First-principles data

ferroelectric Pca2_1 Hf0.5Zr0.5O2(001) film sandwiched between Mo(110) electrodes under short-circuit conditions, 8 cation planes thick, ordered alloy, bcc Mo strained to fit the film, single domain, polarization counted from cubic fluorite, with Si in place of all the outermost cations at its top interface | PBEsol on r2SCAN+rVV10 geometries (remark: not checked against measurements; an interface reacted; such voltages were far off in lab checks, mostly with the wrong sign) | built-in bias Vbi (TE minus BE electron barrier, D = 0): -0.13 V